We ran PET-OMAD-S (machine-learned potential) on AlBN₂ (space group #160) and found that its formation energy is -1.06 eV per atom.
We ran PBEsol on the (110) surface of WMoSi4 (space group Cmme) (3.9 Å film) and found that its mean distance to the closest neighbouring atom is 2.402 Å, its vertical distance between the film's topmost and bottommost nuclei is 3.847 Å and its smallest interatomic separation is 2.345 Å.